Simulation summary

transition-state theory on r²SCAN+rVV10 (no better than guessing on published processes) predicts that the initial uptake of Mo(CO)6 after the inhibitor 1-octanethiol (100 Pa; a full layer wherever it stays) on bare Mo(110) vs. amorphous Si<sub>3</sub>N<sub>4</sub> (4.3 nm⁻² NH<sub>2</sub>, 4.3 nm⁻² NH) (10 Pa precursor partial pressure) (remark: this method missed its lab check on sticking probabilities; first steps on ideal surfaces, not a film's selectivity; one patch of a glass that a learned potential made; the slab has a lower form; this approach missed its lab check on selectivity; uptake on Mo(110) is rough) has a log10 of the uptake rate ratio of Mo(110) to Si<sub>3</sub>N<sub>4</sub> at 150 °C of -29.2, a log10 of the uptake rate ratio of Mo(110) to Si<sub>3</sub>N<sub>4</sub> at 250 °C of -24.2 and a log10 of the uptake rate ratio of Mo(110) to Si<sub>3</sub>N<sub>4</sub> at 350 °C of -20.8.